Simulation summary

1. adsorbed BH2 on Mo(110): rev-vdW-DF2 net Bader charge on the adsorbate -0.70 e, work function change on adsorption (one adsorbate per 1.12 nm²) -0.07 eV, highest harmonic wavenumber of the adsorbate 2253 cm-1
2. single Rh adatom on Rh(111) with O preadsorbed at 7.9 × 10¹⁴ atoms/cm², simulation cell of 1.01 nm² in the surface plane: rev-vdW-DF2 (remark: the layer rearranges into a higher form than its reference, and a lower one may exist; the search may have missed a lower arrangement of the layer) net Bader charge on the adsorbate 0.59 e, work function change on adsorption -0.50 eV, highest harmonic wavenumber of the adsorbate 229 cm-1
3. Hf(OiPr)4 adsorbed on Ru(0001), with a quarter layer of O in hcp hollows (2×2), non-dissociative adsorption, θ = 0.57 nm⁻²: r2SCAN+rVV10 net Bader charge on the adsorbate 0.15 e, work function change on adsorption -1.05 eV
4. single Ir adatom on Ir(111) with O preadsorbed at 9.7 × 10¹⁴ atoms/cm², simulation cell of 1.03 nm² in the surface plane: rev-vdW-DF2 (remark: the layer rearranges into a higher form than its reference, and a lower one may exist; the search may have missed a lower arrangement of the layer) net Bader charge on the adsorbate 0.88 e, work function change on adsorption -0.31 eV, highest harmonic wavenumber of the adsorbate 249 cm-1
5. AlEt3 adsorbed on bare monoclinic HfO2(-111), non-dissociative adsorption, θ = 0.76 nm⁻²: r2SCAN+rVV10 net Bader charge on the adsorbate 0.11 e, vacuum level shift on adsorption -0.06 eV
6. MoO(OH) on the Mo/Si-terminated (110) surface of tetragonal MoSi2: rev-vdW-DF2 net Bader charge on the adsorbate -0.77 e, work function change on adsorption (one adsorbate per 1.25 nm²) -0.28 eV, highest harmonic wavenumber of the adsorbate 3716 cm-1